Computed values

LDA predicts that SrTaNO2 (space group Ima2, #46) (remark: doubtful: it includes the strain energy of another functional's geometry) has a formation energy from the elements of -2.80 eV atom⁻¹. r²SCAN gives Cr2Hf2C3 (space group R3m, #160) ((10-10) in-plane biaxial strain of +2%) a unit-cell parameter a of 3.149 Å, a length of lattice vector c of 28.14 Å, a mass density of 10.07 g/cm³, a nearest-neighbor distance averaged over all atoms of 2.085 Å, a shortest C–X distance (X in the first shell) of 1.899 Å and a longest C–neighbour distance in the first coordination sphere of 2.335 Å. r²SCAN gives Ir3InB (space group R-3m) a calculated bandgap of 0.00 eV. GGA-PBEsol gives Ba2Ca2Hg4BiSb3 (space group Cm, #8) a volume per atom of 29.7 Å³/atom. HSE gives Cd2Hg4S3Se3 (space group P3m1) (+1.2% biaxial strain in the (0001) plane) a calculated bandgap of 0.38 eV. PET-OMat-S (machine-learned potential) predicts that ErCoAlGa (space group Cmc21, #36) has a formation energy from the elements of -0.54 eV atom⁻¹. GGA-PBEsol gives GeSi2O6 (space group C222) (+0.8% biaxial strain in the (001) plane) a volume per atom of 14.9 Å³/atom. r²SCAN gives CaInVF6 (space group P312, #149) (-1% uniaxial strain parallel to [0001]) a largest single-site spin moment (m_max) of 1.856 μ_B, an E_strain of 0.291 meV atom⁻¹ and an applied uniaxial stress (σ > 0 for tension) of -0.202 GPa.